{"formula": "orthorhombic BiInO3(110)/cubic Si(100) interface", "xc": "r2SCAN+rVV10 with HSE06 band edges", "VBO (BiInO3 relative to Si) [eV]": -1.61, "CBO (BiInO3 relative to Si) [eV]": 1.11}
{"formula": "Cu(111)/Ta2O5(111) interface", "xc": "r2SCAN+rVV10", "remark": "this method failed a lab check: a work of adhesion's change between two substrates", "work of separation (WoS) [J/m^2]": 0.900, "interfacial work of adhesion (bounded above by 2γ of the metal) [J/m^2]": 0.900, "wetting angle [°]": 121}
{"formula": "SiO2/HfO2 (amorphous, oxide dipole layer with B/Sc = 75/25)", "xc": "r2SCAN", "remark": "a learned potential made the glass", "ΔV_th [V]": -0.235, "additional thickness [Å]": 2.15, "energy per cation with respect to the bulk crystalline oxide [eV]": 0.131}
{"formula": "tetragonal TiAl(001) on cubic ErNiSb(100)", "xc": "r2SCAN+rVV10", "remark": "this method failed a lab check: work of separation", "work of interfacial separation [J/m^2]": 3.11}
{"formula": "tetragonal WSi2(001) on hexagonal GdInO3(10-10)", "xc": "r2SCAN+rVV10", "shortest nearest-neighbour distance across the interface [Å]": 1.61, "interfacial dipole [eV]": 1.44}
{"formula": "YSi–Si(110) interface", "xc": "r2SCAN with HSE06 band edges", "remark": "this method failed a lab check: a barrier's change on adding atoms", "E_c − E_F at the interface [eV]": 0.543, "E_F − E_v at the interface [eV]": 0.576}
{"formula": "MoSeTe/MoTeSe van der Waals heterostructure", "xc": "HSE06 with r2SCAN's spin-orbit shift", "computed band gap of MoTeSe [eV]": 1.59, "computed band gap of MoSeTe [eV]": 1.59}
{"formula": "Cr(110)/corundum-type Al2O3(0001) interface", "xc": "r2SCAN+rVV10", "interface distance d_int [Å]": 2.06}
{"formula": "tetragonal XeF2(101)/hexagonal MoTe2(0001) interface", "xc": "r2SCAN+rVV10 with HSE06 band edges", "VBO (XeF2 relative to MoTe2) [eV]": -3.08, "CBO (XeF2 relative to MoTe2) [eV]": -0.406}
{"formula": "P63/mmc MoS2(0001) on P-3m1 CaZn2P2(0001)", "xc": "r2SCAN+rVV10 with HSE06 band edges", "VBO (MoS2 relative to CaZn2P2) [eV]": -0.657, "CBO (MoS2 relative to CaZn2P2) [eV]": -0.707}
{"formula": "orthorhombic SrZnO2(001)/cubic CaS(100) interface", "xc": "r2SCAN+rVV10 with HSE06 band edges", "VBO (SrZnO2 relative to CaS) [eV]": -0.722, "CBO (SrZnO2 relative to CaS) [eV]": -0.262}
{"formula": "δ-ZnCl2(010) on tetragonal InGaSb2(001) [zincblende (100)]", "xc": "r2SCAN+rVV10", "work of interfacial separation [J/m^2]": 0.801, "shortest nearest-neighbour distance across the interface [Å]": 2.50, "interfacial dipole [eV]": 1.38}
{"formula": "tetragonal TiAlN2(001) [rock salt (100)] on rutile RuO2(110)", "xc": "r2SCAN+rVV10", "work of interfacial separation [J/m^2]": 3.45, "shortest nearest-neighbour distance across the interface [Å]": 1.73, "interfacial contact potential [eV]": -2.84}
{"formula": "YOI on ZrNI", "xc": "HSE06 with r2SCAN's spin-orbit shift", "computed band gap of ZrNI [eV]": 1.17, "computed band gap of YOI [eV]": 4.44}
{"formula": "Fe3Ta on amorphous HfO2", "xc": "r2SCAN with HSE06 band edges", "remark": "a learned potential made the glass; doubtful", "E_F − E_v at the interface [eV]": 3.99}
{"formula": "Be on AlAs(001)", "xc": "r2SCAN with HSE06 band edges", "remark": "this method failed a lab check: a barrier's change between two contacts on one III–V crystal; this method failed a lab check: a barrier's change between two nitrides or other such compounds on Si or Ge", "E_c − E_F at the interface [eV]": 0.704, "E_F − E_v at the interface [eV]": 1.29}
{"formula": "trigonal HfS2(0001)/α-Bi2Ti4O11(20-1) interface", "xc": "r2SCAN+rVV10 with HSE06 band edges", "VBO (HfS2 relative to Bi2Ti4O11) [eV]": 1.06, "CBO (HfS2 relative to Bi2Ti4O11) [eV]": -0.656}
{"formula": "Pnma Na2S5(110) on P-4m2 AlGaAs2(100) [zincblende (110)], fit 2", "xc": "r2SCAN+rVV10 with HSE06 band edges", "VBO (Na2S5 relative to AlGaAs2) [eV]": -1.07, "CBO (Na2S5 relative to AlGaAs2) [eV]": -0.0412}
{"formula": "tetragonal Sr2TiO4(001)/cubic ZnAl2O4(100) interface", "xc": "r2SCAN+rVV10 with HSE06 band edges", "VBO (Sr2TiO4 relative to ZnAl2O4) [eV]": 2.58, "CBO (Sr2TiO4 relative to ZnAl2O4) [eV]": 0.0768}
{"formula": "triclinic CaGe2O5(010) on tetragonal BiOCl(001)", "xc": "r2SCAN+rVV10", "work of interfacial separation [J/m^2]": 0.487, "shortest nearest-neighbour distance across the interface [Å]": 2.28, "interfacial dipole [eV]": -0.648}
{"formula": "Pt–GaSb(001) interface", "xc": "r2SCAN with HSE06 band edges", "remark": "this method failed a lab check: a barrier's change between two contacts on one III–V crystal; this method failed a lab check: a barrier's change between two nitrides or other such compounds on Si or Ge", "E_c − E_F at the interface [eV]": 0.447, "E_F − E_v at the interface [eV]": 0.0903}
{"formula": "IrSi on AlGaSb2(110)", "xc": "r2SCAN with HSE06 band edges", "remark": "this method failed a lab check: a barrier's change between two contacts on one III–V crystal; this method failed a lab check: a barrier's change between two nitrides or other such compounds on Si or Ge", "E_c − E_F at the interface [eV]": 0.481, "E_F − E_v at the interface [eV]": 0.366}
{"formula": "antiperovskite Ti3InN(100) on antiperovskite Ti3AlC(100)", "xc": "r2SCAN+rVV10", "work of interfacial separation [J/m^2]": 5.01, "shortest nearest-neighbour distance across the interface [Å]": 2.11, "interfacial contact potential [eV]": -0.738}
{"formula": "film of tetragonal MoO2(101) on tetragonal SnO2(101)", "xc": "r2SCAN+rVV10 with HSE06 band edges", "remark": "this method failed a lab check: a barrier's change between two metals on one substrate", "E_c − E_F at the interface [eV]": -0.183, "E_F − E_v at the interface [eV]": 3.04}